Calculated properties

NaCl-type SnS
functional: r2SCAN
bulk modulus: 59 GPa
measured: SnS (gamma): bulk modulus 86 GPa